{"formula": "IrCu", "sg": "P-6m2", "xc": "PBE", "ΔHf [eV per atom]": 0.13}
{"formula": "ZrSSe", "case": "2D form", "xc": "PBE", "ΔHf [eV per atom]": -1.46}
{"formula": "Ga4Al2N3Sb3", "sg": "Cm", "xc": "rSCAN", "remark": "doubtful: it includes the strain energy of another functional's geometry", "ΔHf [eV per atom]": -0.23}
{"formula": "GeHf3O8", "sg": "P-4m2", "xc": "MACE-MPA-0+D3(BJ) (machine-learned potential)", "ΔHf [eV per atom]": -2.97}
{"formula": "Hf3TaC4", "sg": "R-3m", "xc": "PBE", "ΔHf [eV per atom]": -0.95}
{"formula": "LaYCo4P4", "sg": "C2/m", "xc": "PBE", "ΔHf [eV per atom]": -1.00}
{"formula": "SnSiO4", "sg": "Imm2", "xc": "PBEsol", "ΔHf [eV per atom]": -2.01}
{"formula": "Hg2Cd2O3Se", "sg": "P4/mmm", "xc": "MACE-MPA-0 (machine-learned potential)", "ΔHf [eV per atom]": -0.50}
{"formula": "CoCuC2", "sg": "Amm2", "xc": "MACE-MPA-0 (machine-learned potential)", "ΔHf [eV per atom]": 0.70}
{"formula": "Co6Cd2CN", "sg": "P4/mmm", "xc": "PBE", "ΔHf [eV per atom]": 0.07}
{"formula": "W2Ti2SSe7", "sg": "Pm", "xc": "PBE+D3(BJ)", "ΔHf [eV per atom]": -0.80}
{"formula": "TiCo2Ni", "sg": "P4/mmm", "xc": "LAK", "remark": "doubtful: it includes the strain energy of another functional's geometry", "ΔHf [eV per atom]": -0.12}
{"formula": "CuAlHfTiO6", "sg": "R3", "xc": "PBE", "ΔHf [eV per atom]": -2.65}
{"formula": "Pt3Cd3SnSb", "sg": "Pmm2", "xc": "r2SCAN", "remark": "doubtful: it includes the strain energy of another functional's geometry", "ΔHf [eV per atom]": -0.20}
{"formula": "TaReS2Te2", "sg": "P-6m2", "xc": "LDA", "remark": "doubtful: it includes the strain energy of another functional's geometry", "ΔHf [eV per atom]": -0.57}
{"formula": "CoNi3Ag2Sn2", "sg": "Pm", "xc": "PBE", "ΔHf [eV per atom]": 0.05}
{"formula": "MgCdZnTe3", "sg": "P3m1", "xc": "MACE-MPA-0 (machine-learned potential)", "ΔHf [eV per atom]": -0.43}
{"formula": "diaspore (HAlO2)", "xc": "PBEsol+D3(BJ)", "remark": "doubtful: it includes the strain energy of another functional's geometry", "ΔHf [eV per atom]": -2.42, "lab value": "formation enthalpy = -2000 kJ/mol for Al2O3(H2O) (diaspore, 298 K)"}
{"formula": "W3Ti2Si4", "sg": "C2/m", "xc": "TPSS", "remark": "doubtful: it includes the strain energy of another functional's geometry", "ΔHf [eV per atom]": -0.25}
{"formula": "InAlPBi", "sg": "R3m", "xc": "PBE", "remark": "doubtful: it includes the strain energy of another functional's geometry", "ΔHf [eV per atom]": -0.12}
{"formula": "CaZnO2", "sg": "R-3m", "case": "R-3m site ordering, fraction of unlike pairs = 38%", "xc": "PBEsol", "ΔHf [eV per atom]": -2.16}
{"formula": "Y2PTe2S", "sg": "P-3m1", "xc": "MACE-MPA-0 (machine-learned potential)", "ΔHf [eV per atom]": -0.92}
{"formula": "Na3GaO3", "sg": "C2/m", "xc": "PBEsol", "ΔHf [eV per atom]": -1.67}
{"formula": "MoRe3S4Te4", "sg": "R3m", "xc": "PBE", "remark": "doubtful: it includes the strain energy of another functional's geometry", "ΔHf [eV per atom]": -0.44}
{"formula": "Hf3Nb2Ga3", "sg": "P6_3/mcm", "xc": "PET-OMat-S (machine-learned potential)", "ΔHf [eV per atom]": -0.43}
{"formula": "ZnSnPAs", "sg": "I212121", "xc": "PBEsol", "ΔHf [eV per atom]": -0.17}
{"formula": "MgZnO2", "sg": "Cm", "xc": "PBEsol", "ΔHf [eV per atom]": -2.10}
{"formula": "Mg4TiSiO8", "sg": "F-43m", "xc": "PBE", "ΔHf [eV per atom]": -2.84}
{"formula": "Ca2ZrRuO6", "sg": "C2/m", "xc": "SevenNet-0 (machine-learned potential)", "ΔHf [eV per atom]": -2.52}
{"formula": "Zr2VNb2N5", "sg": "R3m", "xc": "WC", "ΔHf [eV per atom]": -1.67}
{"formula": "AgCd2FeTe4", "sg": "Cm", "xc": "SevenNet-l3i5 (machine-learned potential)", "ΔHf [eV per atom]": -0.19}
{"formula": "full-Heusler MnRh2Sn", "xc": "PBEsol", "ΔHf [eV per atom]": -0.41}